Computed values

Formula	Space group	System	Theory	Conductivity effective mass m*c at 600 K for an electron concentration of 10²¹ cm⁻³ [m₀]	Power factor S²σ at optimal electron doping at 600 K for a relaxation time of 10 fs [μW/(cm K²)]	Doping-optimised n-type power factor along the most favourable axis at 600 K for a 10 fs scattering time [μW/(cm K²)]	Inertial (conductivity) effective mass at 10²¹ holes/cm³ and 600 K [m₀]	Maximum p-type power factor at 600 K (τ = 10 fs) [μW/(cm K²)]	Best-axis power factor S²σ at optimal hole doping at 600 K for a relaxation time of 10 fs [μW/(cm K²)]
beta-PtO2	#58	temperature: 600, doping: 21	r2SCAN with spin-orbit coupling	2.03	78.4	82.4	2.23	64.5	88.7
orthorhombic FeS2	-	temperature: 600, doping: 21	r2SCAN with spin-orbit coupling	1.46	114.6	139.1	1.99	66.0	88.0
full-Heusler Fe2TiGe	#225	temperature: 600, doping: 21	r2SCAN with spin-orbit coupling	2.56	69.6	69.6	0.82	20.6	20.6